Calculated properties

[PBEsol] ordered MgS0.8Se0.2 (space group #139), (100) surface plane, 7.4 Å film: surface energy = 0.90 J/m²
[r2SCAN+D3(BJ)] Mo3Nb2S7Se3 (space group #8): calculated band gap = 0.00 eV
[TPSS] SnTeS4 (space group Pmn21): calculated band gap = 0.77 eV
[r²SCAN] Zr2HF (space group P-4m2): density of states within about 0.4 eV of the Fermi level = 0.462 states/eV per atom
[r2SCAN+D4] BaCu2O2 (space group #141), As atom occupying an O lattice site, 1 in 12: substitution energy = 3.92 eV
[r²SCAN] BBr3Cl2Sc4 (space group #12), (010) surface plane, 3.6 Å film: calculated band gap = 0.38 eV
[r2SCAN+D3(BJ)] Cs4RuO4 (space group I4/m), (100) surface, 12.8 Å film (remark: not the ground state): net moment = 0.22 μB per atom
[BEEF-vdW] AgCuLa2 (space group #26), (110) surface plane, 11.0 Å film: density of states within about 0.2 eV of the Fermi level = 1.170 states/eV per atom
[PBEsol] Mg8SrZn4 (space group #12) (remark: doubtful): density of states within about 0.4 eV of the Fermi level = 0.386 states/eV per atom
[r²SCAN] huntite-type Al3B4O12Yb, neutral B-site vacancy (site 2 of 2), 40-atom cell (remark: 4f levels left out; 4f moments left out): net spin moment of the cell = 3 μB, largest spin moment on one atom = 0.802 μB
[MS-PBEl] BiPt2Sb (space group #187), neutral O interstitial, 32-atom cell: density of states within about 0.4 eV of the Fermi level = 0.478 states/eV per atom
[SevenNet-0 (machine-learned potential)] Ag3Na9O16Sb4 (space group #3): shear modulus (Hill average) = 23.61 GPa, Young's modulus (Hill average) = 61.00 GPa, highest zone-centre vibration of the computed cell = 614.7 cm⁻¹, Poisson's ratio (Hill average) = 0.292, longitudinal speed of sound in a polycrystal = 4.045 km/s, transverse speed of sound in a polycrystal = 2.192 km/s